Relaxed structures from a DFT study of Pd on Zn's site in MgZnO2 (Pmc21)

They can include metastable forms and reference structures, such as a clean host or a free molecule. Learned potentials proposed many of the starting structures, and made any amorphous part.

A periodic cell (Mg16O32PdZn15, charge +1, net moment 1 μB), relaxed in HSE06:
64
Lattice="-6.5291 5.614 5.1527 -6.5291 5.614 -5.1527 -6.5291 -5.614 5.1527" pbc="T T T"
Mg -6.528 4.578 -2.607
Mg -9.796 4.685 -2.557
O -4.911 3.71 -1.969
O -8.182 3.756 -1.984
O -9.804 6.549 -1.961
Mg -6.529 0.961 -0.009
Mg -3.26 0.965 -0.008
Zn -4.906 3.74 0.016
Zn -8.146 3.76 -0.001
Mg -13.052 6.599 -0.003
Mg -9.775 6.596 0.007
Zn -11.445 9.325 -0.028
Mg -9.756 0.922 0.131
Zn -11.431 3.806 0.102
Mg -13.051 0.944 0.178
O -8.137 1.885 0.587
O -4.897 1.854 0.578
O -13.103 4.717 0.551
O -9.774 4.719 0.584
O -6.518 4.733 0.621
O -11.417 7.465 0.607
O -13.069 10.264 0.589
O -11.371 1.904 0.798
Mg -9.793 -1.133 2.508
Mg -13.184 4.737 2.507
Mg -9.791 4.709 2.54
Mg -6.546 -0.944 2.61
Zn -14.748 1.904 2.556
Zn -8.109 1.872 2.553
Zn -4.898 1.867 2.559
Mg -16.365 4.664 2.613
Mg -6.552 4.663 2.602
Zn -11.443 7.445 2.591
Zn -14.728 7.504 2.581
Pd -11.292 1.942 2.866
O -9.656 0.701 3.072
O -13.136 0.861 3.056
O -11.531 3.972 3.082
O -8.141 -1.919 3.16
O -4.9 -1.857 3.207
O -6.517 0.927 3.187
O -8.206 3.741 3.159
O -4.931 3.741 3.152
O -14.725 3.761 3.166
O -9.775 6.548 3.175
O -13.11 6.565 3.176
O -16.346 6.541 3.258
O -11.353 1.909 4.903
Mg -13.077 0.923 5.033
Zn -8.195 -1.88 5.134
Mg -9.697 0.862 5.053
Zn -14.665 3.728 5.143
Zn -8.194 3.738 5.149
Zn -11.445 3.895 5.103
O -8.174 -3.742 5.741
O -14.63 1.847 5.744
O -8.184 1.855 5.743
O -16.328 4.632 5.712
O -9.809 -0.923 5.793
O -13.069 4.704 5.788
O -9.808 4.705 5.77
Zn -14.652 1.832 7.737
Zn -11.429 1.885 8.137
O -13.027 0.912 8.441

A periodic cell (Mg16O32PdZn15, charge +2, net moment 2 μB), relaxed in DD-RSH-CAM with forces of up to 0.15 eV/Å left:
64
Lattice="-6.5291 5.614 5.1527 -6.5291 5.614 -5.1527 -6.5291 -5.614 5.1527" pbc="T T T"
Mg -6.53 4.548 -2.627
Mg -9.79 4.674 -2.555
O -8.169 3.75 -1.994
O -4.898 3.744 -1.977
O -9.803 6.534 -1.958
Mg -6.52 0.949 -0.008
Mg -3.278 0.949 -0.008
Zn -8.141 3.749 -0.012
Zn -4.899 3.739 0.018
Mg -13.058 6.583 0.007
Mg -9.796 6.583 0.008
Zn -11.428 9.333 -0.024
Mg -13.102 0.919 0.12
Mg -9.752 0.919 0.12
Zn -11.428 3.812 0.099
O -8.136 1.871 0.578
O -4.899 1.855 0.584
O -13.085 4.705 0.587
O -9.77 4.705 0.587
O -6.522 4.719 0.624
O -11.427 7.467 0.598
O -13.064 10.272 0.592
O -11.427 1.857 0.836
Mg -9.796 -1.065 2.525
Zn -14.815 1.931 2.527
Zn -8.041 1.931 2.527
Mg -13.137 4.717 2.527
Mg -9.718 4.717 2.527
Mg -6.537 -0.94 2.598
Zn -4.898 1.872 2.568
Mg -16.34 4.68 2.6
Mg -6.515 4.679 2.6
Zn -14.701 7.483 2.592
Zn -11.428 7.464 2.582
Pd -11.429 1.858 2.86
O -13.138 0.871 3.069
O -9.719 0.872 3.07
O -11.427 3.828 3.059
O -8.157 -1.865 3.159
O -4.898 -1.859 3.217
O -6.523 0.92 3.194
O -14.698 3.766 3.161
O -8.157 3.766 3.161
O -4.898 3.755 3.151
O -13.072 6.535 3.181
O -9.783 6.536 3.182
O -16.344 6.547 3.264
O -11.426 1.865 4.861
Zn -8.185 -1.865 5.141
Mg -13.136 0.896 5.085
Mg -9.717 0.895 5.085
Zn -11.428 3.859 5.129
Zn -14.678 3.735 5.15
Zn -8.177 3.735 5.15
O -8.19 -3.743 5.73
O -14.664 1.85 5.746
O -8.19 1.85 5.747
O -16.32 4.657 5.744
O -9.804 -0.896 5.776
O -13.045 4.684 5.77
O -9.81 4.684 5.77
Zn -14.683 1.869 7.744
Zn -11.427 1.883 8.144
O -13.04 0.933 8.416

A periodic cell (Mg16O32PdZn15, charge +1, net moment 3 μB), relaxed in DD-RSH-CAM:
64
Lattice="-6.5291 5.614 5.1527 -6.5291 5.614 -5.1527 -6.5291 -5.614 5.1527" pbc="T T T"
Mg -6.538 4.614 -2.594
Mg -9.791 4.667 -2.577
O -8.168 3.757 -1.99
O -4.899 3.761 -1.99
O -9.799 6.528 -1.966
Mg -9.77 0.928 -0.033
Mg -6.528 0.956 0.001
Mg -3.269 0.956 0.001
Zn -8.165 3.742 -0.002
Zn -4.899 3.743 0.005
Zn -11.428 3.788 -0.031
Mg -13.054 6.57 0.002
Mg -9.801 6.57 0.002
Zn -11.428 9.352 -0.001
O -11.428 1.856 0.568
O -8.172 1.854 0.584
O -4.899 1.858 0.588
O -13.056 4.695 0.603
O -9.799 4.695 0.603
O -6.537 4.685 0.611
O -11.427 7.473 0.592
O -13.062 10.311 0.601
Mg -9.789 -1 2.559
Mg -6.535 -0.947 2.576
Zn -14.751 1.89 2.558
Pd -11.427 1.868 2.624
Zn -8.104 1.89 2.558
Zn -4.898 1.867 2.575
Mg -13.098 4.706 2.562
Mg -9.757 4.706 2.562
Mg -6.522 4.655 2.578
Zn -14.692 7.49 2.577
Zn -11.428 7.483 2.58
O -4.899 -1.864 3.143
O -8.158 -1.858 3.163
O -13.101 0.893 3.2
O -9.753 0.893 3.2
O -6.527 0.914 3.187
O -4.899 3.749 3.166
O -14.689 3.756 3.159
O -11.428 3.812 3.174
O -8.166 3.756 3.159
O -16.331 6.532 3.158
O -13.064 6.545 3.187
O -9.791 6.545 3.187
Mg -6.556 -4.686 5.119
Zn -8.162 -1.872 5.15
Mg -13.078 0.933 5.207
Mg -9.777 0.932 5.207
Zn -14.688 3.741 5.153
Zn -8.167 3.741 5.153
Zn -11.428 3.776 5.216
O -8.154 -3.76 5.736
O -14.696 1.857 5.74
O -11.427 1.861 5.683
O -8.159 1.858 5.74
O -9.79 -0.929 5.764
O -16.323 4.697 5.754
O -13.065 4.702 5.759
O -9.791 4.702 5.759
Mg -9.804 -0.959 7.731
Zn -14.692 1.876 7.73
Zn -11.428 1.868 7.709
O -13.053 0.918 8.311

A periodic cell (Mg16O32PdZn15, net moment 2 μB), relaxed in DD-RSH-CAM:
64
Lattice="-6.5291 5.614 5.1527 -6.5291 5.614 -5.1527 -6.5291 -5.614 5.1527" pbc="T T T"
Mg -6.537 4.639 -2.589
Mg -9.796 4.677 -2.571
O -4.902 3.748 -1.995
O -8.176 3.76 -1.986
O -9.8 6.54 -1.969
Mg -9.791 0.937 -0.015
Mg -6.536 0.952 -0.003
Mg -3.26 0.956 -0.002
Zn -8.172 3.744 0.004
Zn -4.902 3.74 -0.004
Zn -11.433 3.761 -0.011
Mg -9.796 6.574 -0.004
Zn -11.436 9.35 -0.001
O -11.418 1.865 0.535
O -8.171 1.855 0.583
O -4.899 1.852 0.576
O -13.073 4.707 0.585
O -9.8 4.707 0.6
O -6.534 4.681 0.617
O -11.427 7.469 0.593
O -13.068 10.302 0.595
Mg -9.776 -1.021 2.551
Mg -6.535 -0.944 2.59
Zn -8.132 1.849 2.572
Zn -14.701 1.874 2.57
Zn -4.891 1.868 2.565
Mg -13.11 4.724 2.552
Mg -9.793 4.719 2.567
Mg -6.537 4.65 2.582
Zn -14.708 7.501 2.575
Zn -11.434 7.473 2.584
Pd -11.373 1.895 2.674
O -4.897 -1.861 3.143
O -8.142 -1.89 3.162
O -9.643 0.767 3.226
O -13.138 0.859 3.209
O -6.503 0.921 3.185
O -8.187 3.747 3.152
O -4.91 3.747 3.164
O -14.699 3.76 3.158
O -11.471 3.984 3.196
O -16.334 6.53 3.163
O -13.088 6.571 3.185
O -9.779 6.564 3.186
Mg -6.526 -4.671 5.149
Zn -8.169 -1.878 5.146
Mg -6.527 0.961 5.146
Zn -14.681 3.74 5.146
Zn -8.18 3.744 5.149
Mg -13.071 0.929 5.166
Mg -9.762 0.908 5.175
Zn -11.438 3.799 5.168
O -8.154 -3.762 5.736
O -14.689 1.855 5.736
O -11.416 1.866 5.669
O -8.158 1.862 5.741
O -16.326 4.681 5.736
O -9.799 -0.947 5.783
O -13.08 4.709 5.781
O -9.79 4.71 5.77
Mg -9.81 -0.961 7.742
Zn -14.672 1.86 7.725
Zn -11.426 1.872 7.703
O -13.044 0.907 8.321

A periodic cell (Mg16O32PdZn15, charge -2), relaxed in DD-RSH-CAM with forces of up to 0.12 eV/Å left:
64
Lattice="-6.5291 5.614 5.1527 -6.5291 5.614 -5.1527 -6.5291 -5.614 5.1527" pbc="T T T"
Mg -6.556 4.653 -2.581
O -8.2 3.728 -2.005
O -4.917 3.702 -2.025
O -9.847 6.559 -1.994
Mg -6.539 0.925 -0.032
Mg -3.277 0.933 -0.035
Mg -9.805 0.953 0.003
Zn -11.429 3.746 0.013
Zn -8.171 3.746 -0.019
Zn -4.902 3.737 -0.041
Mg -9.795 6.575 -0.039
Zn -11.452 9.358 -0.018
O -11.448 1.86 0.161
O -4.908 1.844 0.54
O -8.146 1.855 0.551
O -13.101 4.723 0.556
O -9.782 4.731 0.577
O -6.519 4.669 0.589
O -11.443 7.46 0.556
O -13.075 10.281 0.6
Mg -9.793 -1.058 2.524
Zn -4.919 1.87 2.535
Mg -13.14 4.711 2.519
Mg -6.488 4.681 2.541
Mg -6.551 -0.931 2.564
Mg -3.268 -0.921 2.571
Zn -14.683 1.849 2.563
Zn -8.209 1.903 2.56
Mg -9.772 4.648 2.559
Zn -11.443 7.426 2.552
Zn -14.728 7.487 2.556
Pd -10.768 2.238 2.991
O -8.143 -1.921 3.133
O -4.906 -1.782 3.137
O -6.525 0.945 3.148
O -4.891 3.748 3.145
O -14.719 3.754 3.137
O -8.073 3.813 3.147
O -11.51 4.147 3.213
O -16.291 6.49 3.167
O -9.787 6.542 3.156
O -13.105 6.567 3.157
O -9.516 0.626 3.266
O -13.303 0.773 3.255
Zn -8.186 -1.874 5.113
Mg -13.052 0.948 5.127
Mg -6.56 0.963 5.101
Zn -14.678 3.735 5.123
Zn -11.416 3.689 5.138
Zn -8.191 3.739 5.115
Mg -6.548 -4.677 5.161
Mg -9.835 0.959 5.158
O -8.196 -3.756 5.711
O -14.707 1.862 5.723
O -8.169 1.862 5.73
O -16.331 4.663 5.717
O -9.816 -0.947 5.764
O -13.082 4.692 5.759
O -9.789 4.707 5.764
O -11.471 1.829 5.897
Mg -9.805 -0.959 7.716
Zn -14.677 1.831 7.702
Zn -11.441 1.884 7.898
O -13.104 0.88 8.33

A periodic cell (Mg16O32PdZn15, charge +1, net moment 1 μB), relaxed in DD-RSH-CAM with forces of up to 0.13 eV/Å left:
64
Lattice="-6.5291 5.614 5.1527 -6.5291 5.614 -5.1527 -6.5291 -5.614 5.1527" pbc="T T T"
Mg -6.532 4.584 -2.607
Mg -9.798 4.684 -2.557
O -4.909 3.721 -1.976
O -8.183 3.755 -1.988
O -9.805 6.544 -1.96
Mg -6.527 0.956 -0.009
Mg -3.264 0.959 -0.007
Zn -4.904 3.742 0.013
Zn -8.149 3.757 0
Mg -9.779 6.589 0.003
Zn -11.441 9.328 -0.024
Mg -9.753 0.916 0.14
Zn -11.431 3.809 0.12
Mg -13.066 0.932 0.178
O -8.134 1.876 0.586
O -4.897 1.853 0.577
O -13.103 4.719 0.566
O -9.772 4.722 0.593
O -6.519 4.734 0.62
O -11.42 7.46 0.598
O -13.071 10.262 0.596
O -11.38 1.89 0.806
Mg -9.79 -1.111 2.516
Mg -13.175 4.741 2.516
Mg -9.782 4.72 2.542
Mg -6.538 -0.944 2.605
Zn -14.749 1.902 2.556
Zn -8.099 1.87 2.551
Zn -4.897 1.868 2.563
Mg -16.358 4.672 2.606
Mg -6.545 4.67 2.6
Zn -14.725 7.498 2.582
Zn -11.44 7.453 2.587
Pd -11.313 1.933 2.86
O -9.664 0.717 3.072
O -13.135 0.857 3.06
O -4.923 3.751 3.15
O -11.52 3.97 3.067
O -8.139 -1.907 3.157
O -4.898 -1.858 3.223
O -6.513 0.92 3.191
O -8.199 3.746 3.154
O -14.722 3.768 3.161
O -9.776 6.548 3.182
O -13.103 6.564 3.18
O -16.344 6.538 3.273
O -11.365 1.9 4.86
Mg -13.089 0.913 5.023
Mg -9.702 0.865 5.04
Zn -8.189 -1.878 5.137
Mg -6.525 0.976 5.149
Zn -14.668 3.73 5.143
Zn -8.194 3.736 5.149
Zn -11.443 3.89 5.081
O -8.18 -3.745 5.74
O -14.634 1.843 5.737
O -8.188 1.846 5.736
O -16.324 4.634 5.725
O -9.808 -0.913 5.786
O -13.061 4.701 5.784
O -9.813 4.702 5.77
Zn -14.657 1.84 7.738
Zn -11.428 1.88 8.169
O -13.034 0.913 8.448

A periodic cell (Mg16O32PdZn15, charge -1, net moment 1 μB), relaxed in HSE06 with forces of up to 0.12 eV/Å left:
64
Lattice="-6.5291 5.614 5.1527 -6.5291 5.614 -5.1527 -6.5291 -5.614 5.1527" pbc="T T T"
Mg -6.543 4.65 -2.584
Mg -9.792 4.685 -2.573
O -8.187 3.736 -1.994
O -4.912 3.715 -2.002
O -9.833 6.556 -1.992
Mg -6.535 0.946 -0.027
Mg -3.266 0.947 -0.024
Mg -13.053 0.959 0.027
Mg -9.789 0.956 -0.01
Zn -4.912 3.738 -0.019
Zn -11.43 3.769 -0.014
Zn -8.164 3.754 -0.012
Mg -9.785 6.594 -0.03
Zn -11.441 9.351 0
O -11.413 1.887 0.418
O -4.903 1.849 0.556
O -8.151 1.865 0.563
O -13.086 4.72 0.558
O -9.79 4.729 0.571
O -6.527 4.683 0.618
O -11.43 7.467 0.585
O -13.069 10.296 0.588
Mg -9.789 -1.051 2.539
Zn -4.907 1.874 2.545
Mg -13.134 4.699 2.529
Mg -9.805 4.657 2.549
Mg -6.554 -0.937 2.586
Zn -14.675 1.86 2.57
Zn -8.18 1.872 2.554
Pd -11.092 2.053 2.613
Mg -6.534 4.653 2.579
Zn -11.438 7.443 2.574
Zn -14.726 7.496 2.563
O -4.905 -1.832 3.132
O -8.144 -1.916 3.158
O -13.249 0.803 3.238
O -6.515 0.94 3.16
O -4.918 3.743 3.169
O -14.721 3.756 3.155
O -8.164 3.762 3.164
O -11.501 4.073 3.24
O -16.33 6.51 3.156
O -9.779 6.537 3.159
O -13.107 6.562 3.158
O -9.55 0.689 3.254
Zn -8.181 -1.88 5.136
Mg -13.055 0.949 5.129
Mg -6.541 0.978 5.121
Zn -14.683 3.733 5.135
Zn -8.184 3.745 5.146
Mg -9.789 0.916 5.166
Zn -11.449 3.764 5.166
O -8.175 -3.756 5.726
O -14.687 1.865 5.748
O -11.418 1.866 5.741
O -8.17 1.866 5.736
O -16.328 4.68 5.721
O -9.813 -0.955 5.776
O -13.094 4.709 5.776
O -9.793 4.705 5.766
Mg -9.824 -0.974 7.735
Zn -14.668 1.838 7.724
Zn -11.432 1.882 7.756
O -13.051 0.897 8.337

A periodic cell (Mg16O32PdZn15, charge -1, net moment 1 μB), relaxed in DD-RSH-CAM:
64
Lattice="-6.5291 5.614 5.1527 -6.5291 5.614 -5.1527 -6.5291 -5.614 5.1527" pbc="T T T"
Mg -9.793 4.689 -2.575
Mg -6.551 4.653 -2.584
O -8.194 3.734 -1.994
O -4.909 3.728 -2.004
O -9.836 6.552 -1.983
Mg -9.795 0.945 -0.027
Mg -6.539 0.944 -0.024
Mg -3.265 0.946 -0.021
Mg -13.05 0.952 0.014
Zn -8.171 3.75 -0.009
Zn -4.911 3.739 -0.017
Zn -11.433 3.758 -0.026
Mg -9.79 6.579 -0.024
Zn -11.44 9.351 0
O -11.413 1.877 0.383
O -4.905 1.847 0.556
O -8.159 1.857 0.566
O -13.082 4.713 0.57
O -9.797 4.719 0.582
O -6.532 4.674 0.621
O -11.431 7.465 0.584
O -13.069 10.294 0.589
Mg -9.782 -1.03 2.545
Zn -4.903 1.872 2.549
Mg -13.121 4.713 2.541
Mg -6.553 -0.932 2.584
Zn -14.684 1.856 2.573
Zn -8.161 1.859 2.56
Pd -11.101 2.057 2.612
Mg -9.806 4.689 2.556
Mg -6.538 4.655 2.578
Zn -14.723 7.494 2.565
Zn -11.439 7.453 2.577
O -4.906 -1.834 3.119
O -16.329 6.51 3.145
O -8.142 -1.909 3.156
O -13.272 0.789 3.248
O -6.505 0.935 3.17
O -4.915 3.747 3.164
O -14.713 3.761 3.154
O -8.174 3.759 3.158
O -11.49 4.093 3.244
O -13.105 6.572 3.165
O -9.778 6.556 3.167
O -9.539 0.696 3.265
Zn -8.176 -1.882 5.136
Mg -13.066 0.935 5.127
Mg -6.538 0.964 5.127
Zn -14.685 3.735 5.139
Zn -8.181 3.745 5.147
Mg -9.776 0.903 5.167
Zn -11.449 3.783 5.171
O -8.172 -3.761 5.723
O -14.693 1.862 5.744
O -11.417 1.864 5.718
O -8.164 1.863 5.736
O -16.329 4.678 5.728
O -9.81 -0.959 5.78
O -13.096 4.712 5.78
O -9.788 4.708 5.769
Mg -9.817 -0.971 7.733
Zn -14.669 1.847 7.723
Zn -11.433 1.876 7.743
O -13.056 0.897 8.324
